Calculated properties

When lead zirconate (PbZrO3) [Amm2] (+3% biaxial strain in the (100) plane) is calculated with PBEsol, the strain energy is 16.51 meV per atom and the average in-plane normal stress (+ tensile, − compressive) is 5.459 GPa.
When a nanosheet of arsenic telluride (As2Te3) is calculated with PBEsol+D3(BJ), the conduction band minimum below the vacuum level is 4.14 eV.